DFT results

LAK with a full core hole on r2SCAN geometries predicts that an O atom (neighbours Ga at 1.85 Å (which has 5 O), Ga at 1.90 Å (3 O), Zn at 1.97 Å (5 O); 3.24 Å from the defect) at an O vacancy (charge 0; the missing O was bonded to 3 Ga; nearest metals Ga at 1.5 Å, Ga at 1.7 Å, Ga at 2.9 Å, Ga at 3.0 Å and Zn at 3.5 Å) in a-Ga-Zn-O (cation ratio Ga:Zn = 5:1) (broadening of 1 eV, energy axis shifted so the ZnO peak matches experiment) (remark: not checked against measurements; a learned potential made the glass) has a σ_peak (O K-edge absorption, 1st of 3 peaks) of 0.90 Mb, an O K-edge absorption cross section at the 2nd of 3 peaks of 1.11 Mb and an O K-edge absorption cross section at the 3rd of 3 peaks of 0.38 Mb.

RPBE gives cadmium selenide [P6_3mc, no. 186] (wurtzite-type, sheared along [-12-10] on (10-10) with the remaining stresses relaxed to zero) a shear stress based on instantaneous area at a shear strain γ of 21% of 2.26 GPa, a shear stress based on instantaneous area at a shear strain γ of 24.5% of 2.42 GPa, a shear stress based on instantaneous area at a shear strain γ of 28% of 2.52 GPa, a shear stress based on instantaneous area at a shear strain γ of 31.5% of 2.56 GPa, a shear stress based on instantaneous area at a shear strain γ of 35% of 2.54 GPa and a shear stress based on instantaneous area at a shear strain γ of 38.5% of 2.38 GPa.

PW6B95-D3(BJ)//ωB97X-D3(BJ) predicts that an intermediate of the gas-phase ligand exchange PtF6 + SiH2I2 → PtF5I + SiH2FI (triplet, whose only reacting bonds are the old Pt-F and the new Si-F) (remark: not checked against measurements; strong spin-orbit coupling is left out) has an enthalpy change from the free reactants at 298 K of -301.5 kJ mol⁻¹.

HSE06 ΔSCF on r2SCAN geometries gives the metal atom (of those within 4 Å) whose 1s level changes most at an O vacancy (charge +2) in a-Ga-Zn-O (cation ratio Ga:Zn = 2:1) (remark: not checked against measurements; a learned potential made the glass; some sites include a lasting rearrangement of the glass) a Ga 2p XPS BE shift variability between sites where the probed atom is Ga (1 SD, n = 22) of 0.35 eV and a Zn 2p XPS BE shift variability between sites where the probed atom is Zn (1 SD, n = 12) of 0.44 eV.

r2SCAN+rVV10 predicts that antipolar orthorhombic (Pbca) ZrO2 with Se on 1.56% of the anion sites (fully relaxed Zr32O63Se supercell) (remark: not checked against measurements) has a pseudocubic lattice parameter, shortest axis of 5.057 angstrom, an intermediate pseudocubic lattice parameter of 5.098 angstrom and a largest of the three pseudocubic cell lengths of 5.284 angstrom.

r2SCAN meta-GGA predicts that an O atom (bonded to 1 Ga and 2 Zn; 3.40 Å from the defect) at an O vacancy (charge 0; the missing O was bonded to 2 Ga and 1 Zn; nearest metals Ga at 1.3 Å, Ga at 1.5 Å, Zn at 2.6 Å, Zn at 3.1 Å and Zn at 3.1 Å) in amorphous Ga-Zn oxide (Ga:Zn = 1:5) (remark: such values missed their lab check; a learned potential made the glass) has a C_Q(¹⁷O) of 4.04 MHz and an EFG asymmetry parameter η of 0.49.

PBEsol on r2SCAN+rVV10 geometries predicts that an unsupported 6-cation-layer (111) slab cleaved from ferroelectric o-ZrO2 (Pca21) (polar axis c, OH⁻ and H⁺ added on the positive and negative faces (1 × each), co-doped 2 La for Zr and 1 O vacancy per 46 Å² cell, dopants in the negative face's top cation layer) (remark: the same calculation in r2SCAN+rVV10 missed its lab check; includes a lasting rearrangement of the host; the doped film is only metastable with the dopants in the middle) has a segregation energy E_seg relative to the centre of the film (negative if favourable) of -0.991 eV per La.

HISS gives a N dopant on an O site neighboring a vacancy on the O sublattice (NO–VO) in bixbyite indium oxide (M_tot = 0 μ_B at q = +3, M_tot = 1 μ_B at q = +2, metastable state at q = +2) (remark: one charge is never the lowest (negative U); the pair isn't bound at some charges) a configuration coordinate displacement ΔQ for the +3/+2 transition of 2.72 amu^½ Å and a maximum ionic displacement between the +3 and +2 charge states of 0.14 angstrom.

PBE0-D3(BJ)/SMD//B3LYP-D4 predicts that the aqueous cleavage of the Si-O bond of Si(CH2OH)(OH)2-OSiH3 (a cluster model of a low-k film or a silane's monolayer) by acid hydrolysis with H3O⁺ (3 further explicit waters, etchant at 1 mol/L, associative path) (remark: this method missed its lab check; in ωB97M-V/SMD it lies below a neighboring minimum, so is no barrier from that side; probably too high, as the hydronium must stay beside the bond) has a free energy of TS1 with respect to the isolated reactants at 25 °C (Si–O formation with 2 H transfers) of 77.0 kJ mol⁻¹ and a Gibbs energy of the Si–O cleavage/H-transfer transition state TS2 at 25 °C relative to the reactants at infinite separation of 73.8 kJ mol⁻¹.

LC-ωPBE-D3(BJ)/SMD//B3LYP-D4 gives the HF2⁻-induced Si-Si cleavage of Si(OSiH3)(SiH3)2-SiH3 in water (a cluster model of the Si side of the Si/native oxide interface) (3 extra explicit H2O, [etchant] = 1 M, associative pathway) (remark: this method missed its lab check; the change with temperature is unreliable) a log10 of the per-bond transition state theory rate in s⁻¹ at 80 °C in 1 M etchant of -3.1.

LAK on r2SCAN geometries gives an O atom (bonded to 4 Zn at 1.94 to 2.04 Å) in a-Ga-Zn-O (cation ratio Ga:Zn = 1:2) (defect-free, melt-quenched sample 4) (remark: such values missed their lab check; a learned potential made the glass) a C_Q(¹⁷O) of -1.57 MHz.

LAK on r2SCAN geometries predicts that an O atom (bonded to 2 In and 1 Zn; 2.61 Å from the defect) at an O vacancy holding two H (charge 0; as two H on metals; the missing O was bonded to 2 In and 1 Ga; nearest metals In at 1.8 Å, Ga at 2.0 Å, In at 2.9 Å, Zn at 3.1 Å and In at 3.3 Å) in amorphous indium gallium zinc oxide with an atomic ratio of In:Ga:Zn = 3:1:1 (remark: such values missed their lab check; a learned potential made the glass; includes a lasting rearrangement of the glass) has a C_Q(¹⁷O) of 3.12 MHz.

PBEsol ΔSCF on r2SCAN geometries gives an O dopant on an As site neighboring interstitial H (O_As–H_i) in zinc-blende aluminum arsenide [F-43m, no. 216] (charge 0, atom: As with 4 Al at 2.47 to 2.50 Å, 3.8 Å from the defect) (remark: such values missed their lab check; one k-point can split like atoms by about 0.3 eV) an As 3d core-level binding energy shift from the defect-free crystal of 0.11 eV.

optB88-vdW//rev-vdW-DF2 gives the H-elimination step cyclo[C(CH3)CH2CH2CH2CH]* → cyclo[C(CH3)CH2CH2CHCH]* + H* on an Ir(100) slab (remark: not checked against measurements) a reaction energy E_rxn, non-interacting separate adsorbates of -0.41 eV.

r2SCAN on HSE06 geometries predicts that Au on C's site in C [Fd-3m] (charge -1, spin 1, about C3v symmetry) has a summed spin population Σρ(Au) of 0.46 electrons and a summed spin population Σρ(C) of 1.54 electrons.

RPBE//rev-vdW-DF2 gives the reaction NiCp(NO)* → Ni(NO)* + (Cp)* on Si-terminated NiSi2(111) precovered with 7.8 H per nm² (1.15 nm² cell) (remark: the layer rearranges into a higher form than its reference, and a lower one may exist; the path may rise further; only an estimate, as no saddle converged) a transition-state level on the energy profile, with the gas-phase reactant as zero of 2.42 eV.

HSE06 on r2SCAN geometries gives an O atom (bonded to 2 In, 1 Ga and 1 Zn; 3.91 Å from the defect) at an O vacancy holding two H (charge 0; as two H on metals; the missing O was bonded to 2 In and 1 Zn; nearest metals Zn at 2.0 Å, In at 2.1 Å, Zn at 2.9 Å, In at 3.1 Å and Zn at 3.4 Å) in amorphous indium gallium zinc oxide with an atomic ratio of In:Ga:Zn = 2:1:2 (remark: such values missed their lab check; a learned potential made the glass; includes a lasting rearrangement of the glass) a C_Q(¹⁷O) of -1.79 MHz.

r2SCAN+rVV10 predicts that the etch step (*O)3Si(OCH3) + HF(g) + HF(g) → (*O)3SiF + CH3OH(g) + HF(g) (HF replacing OCH3, with a second HF as the proton's relay) on α-cristobalite SiO2(101) with 4.9 OCH3 per nm² (supercell cross-section 1.63 nm²) (remark: this method missed its lab check on barriers) has a ΔE‡ relative to the adsorbed reactants of 0.87 eV, an energy of the transition state with respect to the infinitely separated reactants of -0.18 eV, a reverse activation energy relative to the adsorbed products of 1.27 eV and an effective activation energy Ea,eff (largest rise from any state to any subsequent state, desorption included) of 1.16 eV.

DFT (PBEsol) gives a lone Ru atom adsorbed on Ag(111) with both in-plane lattice constants expanded by 1.5% (remark: the same calculation in r2SCAN+rVV10 missed its lab check on metal adatoms) an adsorption energy referenced to the isolated gas-phase atom (negative if bound) of -3.045 eV.

r2SCAN on HSE06 geometries predicts that an Os dopant on a Zr site (OsZr) in monoclinic zirconia (charge -3, spin 1/2, about C1 symmetry, nucleus: Zr with 7 O at 2.05 to 2.36 Å, 3.65 Å from the atom with the most spin) (remark: this charge is never the stable one) has a site spin magnetisation (Voronoi-cell integration) of 0.005 electrons.

HSE06 hybrid DFT predicts that a C dopant on a Mg site (CMg) in ordered Mg0.75Cd0.25Te [P-43m, no. 215] (ordered structure, atoms exchanged with the bulk elements) (remark: not checked against measurements) has an E_f(q = -2, EF = E_VBM) of 11.80 eV and an E_f(q = -3, EF = E_VBM) of 14.54 eV.

r2SCAN meta-GGA predicts that an In atom (neighbours O at 2.07, 2.15, 2.17, 2.17 and 2.24 Å; nearest metal Zn at 2.85 Å; 4.38 Å from the defect) at an O vacancy with one H 2.0 Å away (charge 0; as H on metal; the missing O was bonded to 2 In and 2 Zn; the metals nearest to the vacant site are Zn at 1.9 Å, In at 2.0 Å, In at 2.2 Å, Zn at 3.0 Å and Zn at 3.3 Å) in amorphous In-Zn oxide (In:Zn = 1:2) (remark: not checked against measurements; a learned potential made the glass; it may ionize in a larger cell; this method's Ga and In couplings were 30 to 70% too small in two measured radicals; the isotropic part lacks core polarization; this form is never the stable one in HSE06) has a Fermi contact term for ¹¹⁵In of 35.6 MHz, a ¹¹⁵In HFCC (smallest-magnitude principal component) of 34.6 MHz, a principal value of A(¹¹⁵In) with the second-largest magnitude of 34.9 MHz and a principal hyperfine parameter Aii of ¹¹⁵In (largest in magnitude) of 37.1 MHz.

HSE06 on r2SCAN geometries predicts that InAlP2 in the P-4m2 structure with 12.5% Si occupancy of the Al sublattice (1.4×10²¹ cm⁻³) (ordered alloy, periodic dopants in charge state q = 0, undoped lattice parameters from r2SCAN, w/o SOC) (remark: this method missed its lab check; the sampled k-points may miss some valleys) has an optical effective mass of electrons m*_opt of 0.456 m_e and an ωp (unscreened) of 2.03 eV.

r2SCAN on r2SCAN+rVV10 geometries gives a surface O atom (bonded to O and 3 Hf; 2.8 Å below the adsorbate-free surface's top heavy atom) beside reacted F2 (split into 2 × F (on Hf)) on fluorinated m-HfO2(001) with 7.6 bridging F/nm² (coverage 0.95 × 10¹⁴ cm⁻²) (remark: one of several forms of this termination; the surface is metastable, as it has a lower form; other products may be lower; less sure, as electrons probably drifted into a level that the hole pulls down) a Bader atomic charge q(O) in the core-hole final state, hole charge counted of -0.46 e.